low-density a-InGaZnO4 (ρ = 5.53 g/cm³), O atom (bonded to 3 Ga at 1.85 to 1.93 Å), quenched sample no. 3, free of defects | r2SCAN (remark: such values missed their lab check; a learned potential made the glass) | C_Q(¹⁷O) 5.99 MHz | electric-field-gradient (EFG) asymmetry η 0.31